Simulation summary

Formula; Space group; Theory; Highest vibration at Γ, without the longitudinal shift [cm⁻¹]; Frequency of the strongest infrared line [cm⁻¹]; Share of the strongest infrared line in the strength of all [%]; Strength of the strongest infrared line [km/mol per formula unit]; Strength per volume of all the infrared lines [km/mol per Å³]
BaCo(SO4)2; R-3; PBEsol+U; 1137; 1073; 51; 3767; 48.12